We ran r2SCAN+rVV10 on AuP5O13 (No. 9) and found that its density is 3.82 g/cm³ and its cohesive energy is 5.06 eV/atom. We ran r2SCAN, with faces that a learned potential relaxed and DFT didn't on Si4O7Te (P-62c) and found that its formation energy of a 5 nm particle, from slabs that a learned potential relaxed and DFT didn't is -2.439 eV per atom.